[DFT-r2SCAN] interstitial O near the interface of amorphous Al2O3 on amorphous InGaZn4O7, 0.1 Å into the amorphous Al2O3 from interface 1, bonded to 2 O at charge +2, bonded to 2 Al + 3 Zn at charge -2 (remark: one site in one model; a metastable level in HSE06; the glass itself may hold the carrier; includes a wider rearrangement of the stack; the defect moves or rebonds away from this site; not converged with the cell's size; the same calculation in HSE06 missed its lab check): E_t − E_v (-1/-2), a-InGaZn4O7 = 0.68 eV
[DFT-r2SCAN] interstitial-type Cl defect near the boundary of non-crystalline HfO2 on non-crystalline InGaZn4O7, 3.2 Å into the amorphous InGaZn4O7 from interface 2, bonded to 3 Hf + 1 In + 1 Zn at charge +3, bonded to 2 Zn at charge -1 (remark: one site in one model; the glass itself may hold the carrier; not converged with the cell's size; the same calculation in HSE06 missed its lab check): E_t − E_v (+1/-1), a-InGaZn4O7 = 0.58 eV